First-principles data

Q: What does r²SCAN0 give for Zn₂OCl₂ (#70) (+1% [001] uniaxial strain)?
A: The calculated smallest direct gap is 5.050 eV.

Q: What does DFT-r2SCAN give for ordered In₀.₂Al₀.₈P₀.₈As₀.₂ (#82)?
A: The incompressibility is 83 GPa.